DFT results

crystal, symmetry, functional, result
Ba2Ag2Bi2Se5S, Pm, HSE06, theoretical electronic band gap 1.46 eV
GePbSi2C3Sn, Cm, r²SCAN, average volume per atom 15.9 Å^3/atom